Computed values

r²SCAN+rVV10 predicts that AgZnGaS3 (Cm) has a magnetic moment per atom of 0.0 μB per atom. r2SCAN gives LaRhCu (Pnma) a magnetic moment per atom of 0.0 μB per atom. r2SCAN gives SrAl2SiO3N2 (P212121) a magnetic moment per atom of 0.0 μB per atom. r²SCAN+U gives Na4Cu3GaO8 (C2/m) a magnetic moment per atom of 0.0 μB per atom. r²SCAN+rVV10 gives perovskite CaZrS3 a magnetic moment per atom of 0.0 μB per atom. r2SCAN predicts that MgCuZn (Imma) has a magnetic moment per atom of 0.0 μB per atom. r2SCAN predicts that K2BaCdP2 (Pmc21) has a magnetic moment per atom of 0.0 μB per atom. r2SCAN gives Ba8Zr3Sb4O24 (I4/mmm) a magnetic moment per atom of 0.0 μB per atom. r2SCAN predicts that BaNi2Cu3 (P6/mmm) has a magnetic moment per atom of 0.0 μB per atom. r2SCAN predicts that BaAu3Zn2 (Cmcm) has a magnetic moment per atom of 0.0 μB per atom. r2SCAN gives Ca3Ga2N4 (C2/c) a magnetic moment per atom of 0.0 μB per atom. r2SCAN gives diopside (CaMgSi2O6) (C2/c) a magnetic moment per atom of 0.0 μB per atom. r2SCAN gives CeFe2GeC (Cmcm) a magnetic moment per atom of 0.0 μB per atom. r2SCAN gives BaMgIn3 (I-4m2) a magnetic moment per atom of 0.0 μB per atom. r2SCAN predicts that ZnAlAsS (R3m) has a magnetic moment per atom of 0.0 μB per atom. r2SCAN predicts that Fe2Co3Si (Cmmm) has a magnetic moment per atom of 1.8 μB per atom.